Calculated properties

At the hybrid DFT (HSE06) level, vanadium (V, which isn't a vacancy) on Hf's site in HfO2 (space group P42/nmc) (remark: this charge state isn't settled) shows a shortest V–O bond length, q = -2 of 2.13 Å, an off-centre displacement of the V atom at charge -2 of 0.30 Å, a shortest V–O bond length, q = -3 of 2.04 Å, an off-centre displacement of the V atom at charge -3 of 0.26 Å, a shortest V–O bond length, q = -4 of 2.04 Å and an off-centre displacement of the V atom at charge -4 of 0.88 Å.